We ran DFT-r2SCAN on the (100) surface of TaW in Fd-3m (ending in half a plane of TaW over TaW) and found that its surface energy is 3.70 J m⁻².
We ran DFT-r2SCAN on the (10-11) face of La6IrO12 in #148 (top layer O, then LaO) and found that its surface energy is 1.16 J m⁻².
When the (001) face of Ba4B2ON4 in #64 (top layer Ba, then 2 N) is calculated with DFT-r2SCAN, the surface energy is 0.73 J m⁻².
When the (001) face of BiSb7Te12 in #12 (top layer 8 Te, then BiSb7) is calculated with r2SCAN+rVV10, the surface energy is 0.16 J m⁻².
When the (120) face of Ag2MgGeS4 in #31 (top layer AgS, then Mg, S and S) is calculated with DFT-r2SCAN, the surface energy is 0.29 J m⁻².
We ran DFT-r2SCAN on the (100) surface of Ba2CaReO6 in P-1 (ending in half a plane of Ca over BaO2) and found that its surface energy is 1.09 J m⁻².
When the (100) face of Cd2ZnSe2S in #36 (top layer CdSe, then ZnS) is calculated with r2SCAN+rVV10, the surface energy is 0.48 J m⁻².
We ran DFT-r2SCAN on the (001) face of pentaniobium trisilicide in #140 (top layer a half layer of Si, then 2 Nb) and found that its surface energy is 2.70 J m⁻².
We ran DFT-r2SCAN on the (10-2) face of CuZn2IrO6 in #14 (top layer a half layer of Cu, then O) and found that its surface energy is 1.02 J m⁻².
When the (001) face of Ag2P2O7 in #12 (top layer a half layer of Ag, then 2 O) is calculated with DFT-r2SCAN, the surface energy is 0.54 J m⁻².
We ran DFT-r2SCAN on the (101) face of BaScCo4P4 in #123 (top layer P, then P and Co) and found that its surface energy is 1.40 J m⁻².
When the (011) surface of Y3C in Immm (ending in half a plane of Y over Y and C) is calculated with r2SCAN+rVV10, the surface energy is 1.12 J m⁻².